LAK run on AlBNP (Pmm2) (remark: doubtful: it includes the strain energy of another functional's geometry) finished: enthalpy of formation = -0.3 eV per atom